crystal, case, method, remark, result
"a 6-atom Re cluster on a free monolayer of MoS2, with one top S in 16 missing", lowest heaped or upright form, r²SCAN+rVV10, -, smallest Re-Re separation within the cluster 2.40 Å; d_min to surface S 2.41 Å; total Bader charge of the cluster 1.25 e; net spin magnetization of the cluster by Hirshfeld partitioning 0.0 μ_B; adhesion energy relative to the free cluster frozen in its supported geometry (positive = bound) 8.57 eV
amorphous In-Zn mixed oxide with a molar In-to-Zn ratio of 1:2, "O atom (of a hydroxyl; neighbours Zn at 2.03 Å (which has 5 O), Zn at 2.05 Å (4 O), In at 2.26 Å (6 O); H at 0.969 Å; 0.97 Å from the defect) at interstitial H (charge +1; as a hydroxyl; nearest metals Zn at 2.4 Å, Zn at 2.4 Å, Zn at 2.5 Å, Zn at 2.6 Å and In at 2.8 Å), 1 eV broadening, energy scale calibrated to ZnO's measured peak", r²SCAN with half a core hole, not checked against measurements; a learned potential made the glass, O K-edge XAS peak cross-section (1st of 2 peaks) 0.90 Mb; O K-edge XAS peak cross-section (peak 2 of 2) 1.30 Mb
elementary step AlH(CH3)2* → AlH(CH3)* + CH3* on Al3Sc(111) (Al/Sc termination) precovered with 8.6 Br per nm², 1.16 nm² cell, harmonic transition-state theory on optB88-vdW//rev-vdW-DF2, "the same calculation in rev-vdW-DF2 missed its lab check on clean surfaces' barriers; no saddle, and the path may rise further", "log10 of the rate constant of the forward reaction in s⁻¹ at 200 °C -3.8; log10 of the rate constant of the forward reaction in s⁻¹ at 300 °C -0.5; log10 of the rate constant of the forward reaction in s⁻¹ at 400 °C 1.8; base-10 logarithm of the reaction probability per incident gas molecule at 300 °C, if not blocked by the layer -11.2"
"amorphous mixed oxide of indium, gallium and zinc in the atomic proportions 5:1:6", "O atom (bonded to 2 In and 1 Ga; to 3 In and 1 Ga without the defect; 2.59 Å from the defect) at an O vacancy (charge +2; the missing O was bonded to 2 In and 1 Ga; nearest metals Ga at 1.8 Å, In at 2.4 Å, In at 2.6 Å, Zn at 3.2 Å and In at 3.5 Å)", HSE06 on r²SCAN geometries, such values missed their lab check; a learned potential made the glass, C_Q(¹⁷O) -5.82 MHz
"Zn0.67Mg0.33O:Si with compensating cation vacancies, layered hexagonal with the layers fixed flat, cation-site fractions 4.17% Si and 4.17% vacant", "stress-free, one quasi-random Zn28Mg16Si2O48 cell", LDA, not checked against measurements, a lattice parameter 3.390 Å; c-axis lattice parameter 4.274 Å
cubic diamond (C), "substitutional N next to substitutional N, charge +1, spin 1/2, about D3d symmetry, nucleus: C with 4 C at 1.54 Å, 4.85 Å from the atom with the most spin, mean of 6 alike", r²SCAN on HSE06 geometries, in a test radical the isotropic part was over 25% off the all-electron value, A_iso(¹³C) 1.80 MHz; b(¹³C) (where A∥ = a + 2b) 0.20 MHz
"5-atom Bi cluster on clean Ge(100), p(2×2) asymmetric-dimer reconstruction", unreacted with the surface, r²SCAN+rVV10, this method missed its lab check, energy of the heaped or upright form relative to the flat-lying form 0.31 eV
Fe_Mo-V_Te defect pair in a free-standing 2H-MoTe2 monolayer, -, rev-vdW-DF2, such values missed their lab check, (-/2-) double acceptor level above the valence band 1.72 eV; (-/2-) double acceptor level below the conduction band -0.61 eV; charge-state transition energy E(-1/-2) on the absolute vacuum scale -3.36 eV